DFT results

According to r2SCAN, EuMgF4 [Cmc21] has a density of 5.25 g/cm³, an energy above competing phases of 19 meV/atom and a cohesive energy of 5.18 eV/atom. As measured, EuMgF4 (Cmcm) has a density of 5.21 g/cm³ (X-ray density, X-ray powder diffraction).
At the VASP (PBEsol with hybrid band edges) level, Be-doped GaAs (10^20.6 cm⁻³) grown at 900 °C with an anion share of 0.65 shows a log10 of the holes per cm³ of 20.27, an acceptor level of 0.0202 eV, a log10 of the compensating charge per cm³ of 19.89 and a supersaturation of 0.0231 eV.
According to HSE06, ThBrF3 [Pnma] has a calculated least direct gap of 5.13 eV.
At the r²SCAN+rVV10 level, the (110) surface of PtTl2 [Fm-3m] shows a work function of 4.25 eV.
According to r2SCAN, NaLuO2 [R-3m] has a volume of 13.1 Å³/atom.
According to r2SCAN, YPd2Cu2Ag [Imm2] has an energy of formation of -0.49 eV/atom.
According to r²SCAN+rVV10, Ruddlesden–Popper LiYTiO4 [P-421m] has an energy of formation of -3.39 eV/atom.
According to r²SCAN+rVV10, against HSE06's band edges, S vacancy in Tl2SrXeS2 [R-3m] has a defect's donor level, below the conduction-band bottom of 1.27 eV, a defect's acceptor level, above the valence-band top of 2.60 eV and a defect's deepest level, from the nearer band edge of 1.27 eV.
According to r²SCAN, against HSE06's band edges, N on O's site in AgTa3O8 [C2/c] has a defect's donor level, below the conduction-band bottom of 3.20 eV, a dopant acceptor level above the valence-band top of 1.10 eV and a defect's deepest level, from the nearer band edge of 1.10 eV.
According to r²SCAN+rVV10, KAgMg2Cl6 [Pmc21] has a net moment of 0.00 μB/atom.
According to PBEsol, TbSc2Ni3Sb3 [I-4m2] (remark: 4f levels left out) has a calculated least direct gap of 0.25 eV.
At the PBE-D3(BJ) level, the ATS-type BPO4 molecular sieve at 2 bar and 280 K shows an energy above the quartz form of 2.84 kJ/mol per T.
According to our DFT code (PBEsol), the defect formed in GaN by removing 2 N and inserting 1 C (charge state −1, geometry 50469e) has an energy from the start of 0.09 eV.
According to r²SCAN+rVV10, Na3TaBr2F6 [P-3] has a volume of 18.5 Å³/atom.
At the VASP (PBEsol) level, the B-doped V Σ3(112) grain boundary shows a boundary energy of -0.062 J/m², a segregation energy of -0.294 eV per solute, a segregation energy of the least bound solute of -0.294 eV and a boundary expansion of 0.410 Å.
According to PBE, La3Sn [Pm-3m] has a net moment of 0.00 μB/atom.
At the r2SCAN level, the (013) surface of PdPtCu [P2/m] shows a surface energy of 1.66 J/m2.
At the PBE level, Rb2CF6 [I-42m] shows a density of 2.59 g/cm³, an energy above competing phases of 41 meV/atom and a cohesive energy of 4.00 eV/atom.
According to r2SCAN, Zr3Pd5 [P4/nmm] has a net moment of 0.00 μB/atom.
According to r2SCAN, ScNi4As2 [P42/mnm] has an energy of formation of -0.61 eV/atom.
At the HSE06 level, HfNH [R-3m] shows a calculated least direct gap of 3.01 eV.
At the VASP (PBEsol) level, Ca-doped InP (1.5×10¹⁴ cm⁻³) under +0.6% strain shows a binding energy of 25.7 meV, a rms radius of 3.82 nm and a freeze-out temperature of 43.7 K.
According to r²SCAN+rVV10, FeBrCl [Pmm2] has a largest atomic moment of 3.34 μB, a magnetisation of 0.00 T and a lead of parallel spins over the best other order of -31 meV per magnetic atom.
According to RPBE, Mg2Pt2GeSi(101) [P21/m] has an adsorption energy of H by RPBE of -0.06 eV, an adsorption energy of CH3 by RPBE of 0.91 eV and an adsorption energy of H less that of CH3 by RPBE of -0.97 eV.